Calculated properties

Mn2AsPS6, 2D form | r2SCAN (remark: doubtful) | electron affinity: 5.49 eV
ordered GeTe0.5Se0.5, 2D form, uniaxial strain of -1% parallel to the shortest primitive vector | PBE | electron affinity: 3.47 eV
AlHO2, 2D form | PW91 (remark: doubtful) | electron affinity: 2.27 eV
GaInSSe, 2D form | PBE+SOC (remark: doubtful) | electron affinity: 4.35 eV